HSE06 on r2SCAN geometries gives the nearest metal to an H on metal at interstitial H (charge -1) in amorphous mixed oxide of indium, gallium and zinc in the atomic proportions 3:1:2 (remark: such values missed their lab check; a learned potential made the glass; some sites aren't minima in HSE06; some sites include a lasting rearrangement of the glass; most sites probably have a lower form) an average magnitude of C_Q(⁷¹Ga) over 5 such Ga sites of 18.2 MHz, a lowest absolute value of e²qQ/h (C_Q) for ⁷¹Ga among 5 such sites occupied by gallium of 8.0 MHz, a max abs(C_Q) of ⁷¹Ga for 5 sites with Ga as that atom of 28.7 MHz and a 1σ site-to-site scatter of the unsigned ⁷¹Ga quadrupole coupling C_Q (e²qQ/h) for 5 sites where the atom in question is Ga of 8.0 MHz.

TASK on r2SCAN geometries gives diamond (Fd-3m) with Ge on 3.12% of the C sites (5.5×10²¹ cm⁻³) (periodic array of neutral dopants, at the undoped r2SCAN lattice, no spin-orbit coupling) (remark: not checked against measurements) a dopant-induced VB edge shift (host-core reference) of 0.358 eV, a fraction of spectral weight preserved at the valence band edge of 86 %, a percentage contribution of germanium to the valence band maximum (VBM) of 8.5 %, an energy shift of the bottom of the conduction band on doping, with the cores of the host atoms lined up of 0.029 eV, a Bloch character retained by the conduction band edge of 92 % and a Ge character of the CBM of 7.2 %.

PBEsol ΔSCF on r2SCAN geometries gives a complex of a F interstitial and vanadium incorporated on the Si sublattice in 4H-SiC (P6<sub>3</sub>mc) (4H polytype, charge +2, on the Si site with 4 C at 1.88 to 1.89 Å, atom: V with 1 F at 1.88 Å, 4 C at 1.92 to 2.05 Å and 3 Si at 2.51 to 2.52 Å, part of the defect) (remark: such values missed their lab check, which had only other elements; less sure, as charge may have moved towards the hole) a V 2p CLS vs. substitutional vanadium (V) on the Si site in charge state +1 of 0.43 eV.

r2SCAN+rVV10 predicts that the reaction Si-O + H2 → Si-H + H-O of one molecule with one Si-O bond in amorphous SiO_x (x = 1.5) in a supercell of composition Si<sub>44</sub>O<sub>66</sub> (one bond chosen as representative, 1.6 Å long, coordination 4 O at the attacked Si and 2 Si at the leaving O, angle at that O 156°) (remark: this method missed its lab check on reaction energies; the glass is a bond-switching model; the attacked bond doesn't fully break) has a Δ<sub>r</sub>G at 25 °C and gas partial pressures of 1 bar each of 2.14 eV, a Δ<sub>r</sub>G at 400 °C and gas partial pressures of 1 bar each of 2.63 eV and a Δ<sub>r</sub>G at 900 °C and gas partial pressures of 1 bar each of 3.30 eV.